| formula | space group | method | result |
|---|---|---|---|
| Be1 F4 H5 Li1 N2 | #33 | r2SCAN meta-GGA | C11 67.4 GPa; C12 23.2 GPa; C13 28.1 GPa; C22 45.8 GPa; C23 29.7 GPa; C33 66.9 GPa |
| C₁₂H₁₅NO | #4 | r2SCAN+rVV10 shifted to the HSE06 gap | RI (long-wavelength limit) 1.65; high-frequency dielectric constant ε_∞ 2.72; refractive index at 589 nm 1.67; Δn(λ → ∞) 0.104; optical birefringence at 589 nm 0.115; Abbe number 51 |
| Ca2 Na3 Se6 U1 | #12 | r2SCAN+rVV10 | electron effective mass m* 6.60 m_0 |
| La2MgMnO6 | R-3 | r2SCAN+U shifted to the HSE06 gap | RI (long-wavelength limit) 2.19; high-frequency dielectric constant ε_∞ 4.80; refractive index at 589 nm 2.26; Δn(λ → ∞) 0.039; optical birefringence at 589 nm 0.041; Abbe number 25 |
| Ca3 Ga4 Pd4 | #217 | r2SCAN meta-GGA | mean net atomic charge of Ca from Bader analysis 1.41 e; mean net atomic charge of Pd from Bader analysis -1.01 e; mean net atomic charge of Ga from Bader analysis -0.05 e |
| Cr1 O8 V3 | #8 | r2SCAN+U | dE_g/dP -3.7 meV/GPa; theoretical bandgap volume deformation potential α_V 0.63 eV; theoretical hydrostatic deformation potential of the lowest direct gap (dE/d ln V) 0.22 eV; d ln M/d ln V 0.31; hydrostatic bulk modulus 172 GPa |
| Ta5Co | Cmmm | r2SCAN meta-GGA | real relative permittivity (n² − k²) at 633 nm -4.5; imaginary part of the dielectric constant at a wavelength of 633 nm 21 |
| Ti4CoGa3 | P4/mmm | r2SCAN meta-GGA | mean net atomic charge of Ti from Bader analysis 1.05 e; mean net atomic charge of Co from Bader analysis -1.30 e; mean net atomic charge of Ga from Bader analysis -0.97 e |
| Gd1 Mg3 Tl2 Y2 Zn1 | #38 | r2SCAN meta-GGA | first-neighbor distance r(Mg–Zn) 2.87 Å; first-neighbor distance r(Mg–Tl) 2.93 Å; first-neighbor distance r(Y–Zn) 3.10 Å; first-neighbor distance r(Gd–Zn) 3.11 Å |
| Cu1 N1 Sr1 | #15 | r2SCAN meta-GGA | Pugh ratio (K/G) 2.02; longitudinal sound velocity v_L 4.73 km/s; shear-wave speed c_s 2.58 km/s; mean acoustic wave velocity 2.88 km/s; Debye temperature T_D 327 K; κ_min 0.80 W/mK |
| Cu2 In1 Zr2 | #65 | r2SCAN meta-GGA | net spin moment 0.00 μ_B/atom |
| C₁₃H₁₀ClFO₃S₂ | #2 | r2SCAN+rVV10 | mean net atomic charge of C from Bader analysis 0.24 e; mean net atomic charge of H from Bader analysis 0.07 e; mean net atomic charge of O from Bader analysis -1.19 e; mean net atomic charge of S from Bader analysis 0.26 e; mean net atomic charge of Cl from Bader analysis -0.19 e; mean net atomic charge of F from Bader analysis -0.69 e |
| Ce1 Cs2 S6 Y2 | #12 | r2SCAN+rVV10 | V_zz(Cs) -13.2 ×10²¹ V/m²; asymmetry parameter η of the Cs EFG tensor 0.03; modulus of the cesium nuclear quadrupole coupling e²Qq/h 1.09 MHz; highest zero-field quadrupole resonance frequency of the Cs nuclei 0.234 MHz; V_zz(Ce) 7.40 ×10²¹ V/m²; asymmetry parameter η of the Ce EFG tensor 0.03 |
| Li5NpN4 | Immm | HSE06 hybrid DFT | theoretical min. direct gap 1.95 eV; theoretical E_gap with SO coupling 1.50 eV; theoretical minimum direct band gap with spin-orbit coupling 1.72 eV |
| B1 Ru1 Ti1 | #55 | r2SCAN meta-GGA | g(E_F) 0.28 per eV per atom |
| F6 K1 Re1 | #166 | r2SCAN meta-GGA | modulus of the Re atomic spin moment with SO coupling 0.88 μ_B; total spin mag. moment incl. SO coupling 1.94 μB per formula unit |